Q: What does r2SCAN give for LaY₃Ge₂Mo₂O₁₆ in C2 (+1.5% biaxial strain in the (010) plane)?
A: The a is 7.412 Å, the b-axis lattice constant is 11.02 Å, the lattice parameter c is 7.385 Å, the density ρ is 5.502 g/cc, the average nearest-neighbor distance is 1.886 Å and the shortest center-to-vertex distance in the Ge coordination polyhedron is 1.781 Å.

Task: estimate the PBEsol result for NpIr₂Si₂ in P4/nmm (+2.25% uniaxial strain along [001], other dimensions held) (remark: not the ground state).
Answer: DOS within ~0.2 eV of E_F 1.893 states/eV per atom, spin polarization P close to the Fermi level 74.52 %, highest spin moment of any atom 3.347 μ_B, strain energy 7.872 meV/atom and σ_uniaxial (tensile > 0) 6.527 GPa

Task: estimate the r2SCAN result for Li₂TaBiO₆ in R3 (+1.5% shear strain between [0001] and [11-20]).
Answer: average nearest-neighbor distance 1.972 Å, shortest center-to-vertex distance in the Ta coordination polyhedron 1.943 Å and largest Ta–ligand distance in the first coordination shell 2.045 Å

Task: estimate the PBEsol result for MgCo₂Pd₉ in I4/mmm.
Answer: V/N 14 A^3/atom

Q: What does PET-OMAD-S+D3(BJ) (machine-learned potential) give for Cu₂ZnSiSe₂Te₂ in C2?
A: The V/N is 22 A^3/atom.

Q: What does PET-MAD-S 1.6+D3(BJ) (machine-learned potential) give for ordered SrTe₀.₂₅Se₀.₇₅ in I4/mmm?
A: The incompressibility is 43 GPa.

Q: What does r2SCAN give for Ta3NbO6 in P-1 (-1.2% uniaxial strain along [100])?
A: The largest Nb–ligand distance in the first coordination shell is 2.312 Å and the average lateral strain is 0.300 %.

Task: estimate the HSE06 result for MgIr2Sn2 in P4/nmm (remark: doubtful).
Answer: DOS within ~0.2 eV of E_F 0.238 states/eV per atom

Task: estimate the LAK result for Mg₂Lu₂Pt₃ in R3̄m.
Answer: DOS within ~0.2 eV of E_F 0.463 states/eV per atom

Task: estimate the HSE06 result for Au₅Ag₄Bi in P3m1.
Answer: V/N 21 A^3/atom

Task: estimate the PBEsol result for Au₇Ag₂In₂ in C2/m.
Answer: enthalpy of formation -0.1 eV atom⁻¹

Q: What does PBEsol give for HfZr₂O in C2?
A: The DOS within ~0.2 eV of E_F is 0.659 states/eV per atom.

Q: What does HSEsol give for MgAgCd₂Te₄ in Ama2 (on the lattice of MgAgZn2Te4)?
A: The calculated band gap is 0.0 eV.

Task: estimate the LDA result for Hf₂WSi₃C₆ in P3m1.
Answer: calculated band gap 0.0 eV

Task: estimate the LC-ωPBE result for Sr2CdPBi in Cmc21 (on the lattice of Ca2CdPBi).
Answer: calculated E_g^dir 5.195 eV and median optical excitation energy 8.575 eV

Q: What does PET-MAD-S 1.6+D3(BJ) (machine-learned potential) give for AgIn₂AsS₂ in I4̄m2 (remark: without LO-TO splitting)?
A: The top zone-centre optical mode is 293 1/cm.

Task: estimate the r2SCAN result for SrGe₃Te₄ in Pm.
Answer: V/N 31 A^3/atom

Task: estimate the PBEsol result for dilithium disulfide in P6₃/mmc (+4.5% biaxial strain in the (0001) plane, other dimensions held) (remark: doubtful).
Answer: harmonic average of the effective mass of holes over crystal directions 0.810 m₀

Q: What does PET-OMat-S (machine-learned potential) give for Li₄YSc₃Te₈ in C2/m?
A: The incompressibility is 42 GPa.

Task: estimate the MEAM (force field) result for Pt2Mo-type VNi2 in Immm (+1.5% shear strain between [010] and [100]) (remark: doubtful: it relaxed to a cell whose proportions differ from the given one's by over 8%).
Answer: strain energy 1.115 meV/atom and stress in shear 1.958 GPa

Q: What does r²SCAN-L give for TiVMo₂O₆ in R3 (remark: doubtful: the run may have ended in a false, metastable or unconverged electronic or spin state)?
A: The DOS within ~0.2 eV of E_F is 0.431 states/eV per atom, the spin polarization P close to the Fermi level is -28.18 % and the highest spin moment of any atom is 1.561 μ_B.

Q: What does HSE06 give for Ba2LaTaO6 in P21/c?
A: The calculated band gap is 5.1 eV.

Task: estimate the r2SCAN result for Hf₅Se₄ in I4/m.
Answer: incompressibility 95 GPa

Q: What does LDA give for Pd₆IrPt in P4/mmm?
A: The DOS within ~0.2 eV of E_F is 1.751 states/eV per atom.

Task: estimate the HSE06 result for Cd₃Mg₃S₂Se₄ in P3m1 (-3% uniaxial strain along [11-20]).
Answer: average lateral strain 1.005 %

Task: estimate the r2SCAN result for Fe₂CoNi₃ in P2/m.
Answer: enthalpy of formation -0.1 eV atom⁻¹

Task: estimate the LDA (VWN) result for GaAlBP₃ in Cm.
Answer: calculated band gap 0.8 eV

Q: What does PET-MAD-S 1.6 (machine-learned potential) give for CaPdO₃ in P6₃/mmc?
A: The V/N is 12 A^3/atom.

Q: What does PBEsol give for Ta₃Ti₃WIr₅ in Cmm2 (at 5 GPa)?
A: The V/N is 15 A^3/atom.

Task: estimate the PBEsol result for RuCo2Ni2Si10 in R3m (+2.4% uniaxial strain along [0001], other dimensions held).
Answer: DOS within ~0.4 eV of E_F 0.276 states/eV per atom, strain energy 6.787 meV/atom and σ_uniaxial (tensile > 0) 6.995 GPa

Task: estimate the r2SCAN result for CdNbPt₂ in P4/mmm (on the lattice of MgNbPt2) (remark: doubtful).
Answer: mean Fermi speed 6.140 10⁵ m/s

Task: estimate the r2SCAN result for RuTi₂O₆ in P312 (-1.5% biaxial strain in the (0001) plane).
Answer: DOS within ~0.2 eV of E_F 0.281 states/eV per atom, spin polarization P close to the Fermi level -99.70 %, highest spin moment of any atom 1.342 μ_B, strain energy 5.580 meV/atom and direction-averaged in-plane stress σ_ip (positive for tension) -5.630 GPa